Simulation summary

Calculations on the (010) surface plane of monoclinic Sc5GaN6 (C2/m) (4.7 Å film) with DFT-r2SCAN yield a γ_surf of 3.23 J m-2. With PET-OMat-S (machine-learned potential), we obtain for the (100) surface plane of orthorhombic Y2RhNiAl (Imm2) (4.1 Å film) a γ_surf of 1.21 J m-2. With MACE-MPA-0 (machine-learned potential), we obtain for the (001) surface plane of orthorhombic ordered Ta0.6Nb0.4C (Immm) (15.7 Å film) a γ_surf of 2.73 J m-2. With r2SCAN+SOC, we obtain for the (010) surface plane of orthorhombic ZrGe (Cmcm) (15.1 Å film) (remark: doubtful: it includes the strain energy of another functional's geometry) a γ_surf of 1.48 J m-2. Calculations on the (11-20) surface plane of trigonal ordered Cd0.25Hg0.5Zn0.25S (P3m1) (10.1 Å film) with r2SCAN+rVV10 (remark: doubtful: it includes the strain energy of another functional's geometry) yield a γ_surf of 0.41 J m-2. Calculations on the (110) surface of Sc6S5 (C2/m) (5.2 Å film) with DFT-r2SCAN yield a γ_surf of 1.20 J m-2. With PET-OMAD-S (machine-learned potential), we obtain for the (010) surface of In2S3 (Fddd) (10.7 Å film) a γ_surf of 0.32 J m-2. Calculations on the (010) surface plane of monoclinic Pb5SnS6 (C2/m) (6.2 Å film) with DFT-PBEsol yield a γ_surf of 0.59 J m-2.